Computed values

formula & space group & functional & remark & energy of mixing from NaSi6 and NaGe6 in the Cmcm structure [meV/atom] \\
\hline
NaSi3Ge3 & Cmc21 & GGA-PBEsol & doubtful: the cell and its end members may not have kept one structure & 20.75 \\